DFT results

[r²SCANh] ZrPb2Tl2O5 in C2/m, no. 12: heat of formation = -1.76 eV per atom
[r²SCAN+rVV10] Cr2CdTe3 in I-4m2, no. 119: heat of formation = -0.25 eV per atom